## LiSrTl4 (space group Cmcm)
r²SCAN, from the Fermi surface results
mean plasma frequency: 4.52 eV

## NaAg8Al4 (space group I4/mmm)
r²SCAN, from the Fermi surface results
mean plasma frequency: 5.15 eV

## CaOs2Al10 (space group Cmcm)
r²SCAN, from the Fermi surface results
mean plasma frequency: 2.16 eV

## Ni3Cu4 (space group I4/mmm)
r²SCAN, from the Fermi surface results
mean plasma frequency: 6.08 eV

## Cu2GeTe3 (space group Imm2)
r²SCAN, from the Fermi surface results
mean plasma frequency: 1.46 eV

## Hf4NbN4 (space group I4/m)
r²SCAN, from the Fermi surface results
mean plasma frequency: 3.81 eV

## LaThPb6 (space group P4/mmm)
r²SCAN, from the Fermi surface results
mean plasma frequency: 5.75 eV

## SrBi2 (space group Cmcm)
r²SCAN+rVV10, from the Fermi surface results
mean plasma frequency: 4.47 eV

## rock salt HfC
r²SCAN, from the Fermi surface results
mean plasma frequency: 3.70 eV

## Sc2N (space group R-3m)
r²SCAN, from the Fermi surface results
mean plasma frequency: 3.54 eV

## Hf3ZnN (space group Pm-3m)
r²SCAN+rVV10, from the Fermi surface results
mean plasma frequency: 4.03 eV

## Zr4Ni2N (space group Fd-3m)
r²SCAN, from the Fermi surface results
mean plasma frequency: 1.90 eV

## NaCoAs (space group P4/nmm)
r²SCAN+rVV10, from the Fermi surface results
mean plasma frequency: 2.80 eV

## Hf2Zr2C3O (space group R-3m)
r²SCAN, from the Fermi surface results
mean plasma frequency: 4.52 eV

## LaMg8Al4 (space group I4/mmm)
r²SCAN, from the Fermi surface results
mean plasma frequency: 4.75 eV

## La3Se4 (space group I-43d)
r²SCAN, from the Fermi surface results
mean plasma frequency: 2.00 eV

## Ca5Bi2Sb2 (space group Cmce)
r²SCAN+rVV10, from the Fermi surface results
mean plasma frequency: 0.89 eV

## Cs3Hg6Tl (space group R-3m)
r²SCAN, from the Fermi surface results
mean plasma frequency: 2.22 eV

## Ba3In (space group Pnma)
r²SCAN, from the Fermi surface results
mean plasma frequency: 0.61 eV

## Ge2AsTe6 (space group C2/c)
r²SCAN+rVV10, from the Fermi surface results
mean plasma frequency: 2.58 eV

## BaIn (space group Cmcm)
r²SCAN+rVV10, from the Fermi surface results
mean plasma frequency: 2.00 eV

## Ca3Al (space group Pm-3m)
r²SCAN, from the Fermi surface results
mean plasma frequency: 2.83 eV

## SrPtIn2 (space group Cmcm)
r²SCAN, from the Fermi surface results
mean plasma frequency: 4.23 eV

## Bi2Te3-type In2Te3
r²SCAN+rVV10, from the Fermi surface results
mean plasma frequency: 2.40 eV

## thiospinel CuTi2S4
r²SCAN, from the Fermi surface results
mean plasma frequency: 2.31 eV

## TiV3 (space group Cmmm)
r²SCAN, from the Fermi surface results
mean plasma frequency: 4.12 eV

## WC-type ZrSe (space group P-6m2)
r²SCAN, from the Fermi surface results
mean plasma frequency: 1.06 eV

## Ti4C3Bi (space group R-3m)
r²SCAN, from the Fermi surface results
mean plasma frequency: 3.77 eV

## Li6Hg3Tl (space group P21/m)
r²SCAN, from the Fermi surface results
mean plasma frequency: 4.89 eV

## ScHfN2 (space group R-3m)
r²SCAN, from the Fermi surface results
mean plasma frequency: 6.63 eV

## KNb4O6 (space group P4/mmm)
r²SCAN, from the Fermi surface results
mean plasma frequency: 3.49 eV

## D019 WIr3 (space group P63/mmc)
r²SCAN, from the Fermi surface results
mean plasma frequency: 4.98 eV